formula; symmetry; functional; computed E_gap [eV]
MgCd3O4; Pmmm; HSE; 1.28